First-principles data

dicesium hexachloroplutonate (Fm-3m, cubic)
functional: r2SCAN+rVV10
calculated band gap: 0.9 eV

YAg8Ga4 (I4/mmm, tetragonal)
functional: r2SCAN
mean Bader charge (Y): 1.75 e
mean Bader charge (Ag): -0.27 e
mean Bader charge (Ga): 0.10 e

Y3Ga3Ge2 (Cmcm, orthorhombic)
functional: r2SCAN
states at the Fermi level: 0.40 per eV per atom

BaBr3 (P21/m, monoclinic)
functional: r2SCAN+rVV10
plasma frequency: 3.73 eV
rms Fermi velocity: 12.5 ×10⁵ m/s
resistivity times mean free path: 43.9 ×10⁻¹⁶ Ω m²
lowest plasma frequency: 0.03 eV
highest plasma frequency: 6.46 eV
resistivity times mean free path along best axis: 14.6 ×10⁻¹⁶ Ω m²